DFT results

rhombohedral K3Sr2Bi3Se8 (space group R-3m, #166) by r2SCAN+rVV10 -> total magnetic moment per atom 0.00 μB/atom
Pb2PaO4Cl (space group P4/mmm) by r2SCAN+rVV10 -> total magnetic moment per atom 0.00 μB/atom
Si2OBr6 (space group P42nm) by r²SCAN -> total magnetic moment per atom 0.00 μB/atom
hexagonal CsRbKP (space group P6_3mc, #186) by r²SCAN -> total magnetic moment per atom 0.00 μB/atom
monoclinic SrCa3S4 (space group C2/m, #12) by HSEsol -> total magnetic moment per atom 0.00 μB/atom
tetragonal Co2Pd5Sn (space group P4/mmm, #123) by GGA-PBE -> total magnetic moment per atom 0.00 μB/atom
orthorhombic YMnGa (space group Amm2, #38) by r²SCAN -> total magnetic moment per atom 0.33 μB/atom
rhombohedral Zr2BAs (space group R-3m, #166) by r²SCAN -> total magnetic moment per atom 0.00 μB/atom
CsCoCl4 (space group P21/c) by r2SCAN+U -> total magnetic moment per atom 0.33 μB/atom
tetragonal LaRhN (space group P4/mmm, #123) by r²SCAN -> total magnetic moment per atom 0.00 μB/atom
tetragonal KTaN2 (space group I-42d, #122) by r2SCANh -> total magnetic moment per atom 0.00 μB/atom
cuprite red copper oxide by HSE -> total magnetic moment per atom 0.00 μB/atom